Pb4Hg3InNa8 (P-6m2)
functional: PBE
ΔE_f: -0.16 eV per atom

In3GaSe3S (P3m1), +1.5% biaxial strain in the (0001) plane
functional: r2SCAN+rVV10
electron effective mass m*: 0.11 mₑ

ordered ZnSe0.5Te0.5 (P-4m2)
functional: HSE06
theoretical band-gap energy: 1.82 eV
experiment: ZnSe0.5Te0.5 (alloy, F-43m): band gap 2.12 eV

MoHfN2 (P-6m2)
functional: PET-OMat-S (machine-learned potential)
Hill-averaged shear modulus G_H: 73.30 GPa
modulus of elasticity (Hill average): 200.3 GPa
polycrystalline Poisson's ratio ν (Hill average): 0.366
longitudinal wave speed c_L in a polycrystal: 5.911 km/s
aggregate shear-wave velocity V_S: 2.715 km/s
θ_D from the mean sound velocity: 391.1 K

ordered W0.25Mo0.75S2 (Pmm2), ε_biax = +1.2% in the (010) plane
functional: PBE+D3(BJ)
longest W bond length in the first coordination shell: 2.412 Å
strain perpendicular to the (010) plane: -0.386 %

SnMgSi2O7 (C2)
functional: LDA
remark: doubtful: it includes the strain energy of another functional's geometry
ΔE_f: -2.76 eV per atom

Na2KSbI6 (P4/m)
functional: PBE+D3(BJ)
average volume per atom: 44.5 A^3/atom

LuH3O3 (P6_3), (11-20) biaxial strain, ε_∥ = +3%, ε_⊥ = 0
functional: PBEsol
remark: doubtful
energy relative to the unstrained structure: 7.969 meV per atom

Al4RhNi3 (Im-3m)
functional: PBE
ΔE_f: -0.74 eV per atom

ordered KCl0.75Br0.25 (R-3m), (0001) biaxial strain, ε_∥ = +3%, ε_⊥ = 0
functional: PBE+D3
hole effective mass (harmonic mean over directions): 2.617 mₑ
energy relative to the unstrained structure: 6.156 meV per atom
average in-plane normal stress (+ tensile, − compressive): 0.914 GPa

TaTiCSi (R3m)
functional: r2SCAN
remark: doubtful: it includes the strain energy of another functional's geometry
ΔE_f: -0.61 eV per atom

PtCoW2P2 (Pmn2_1), ε_biax = -1.5% in the (001) plane
functional: PBE
average volume per atom: 13.3 A^3/atom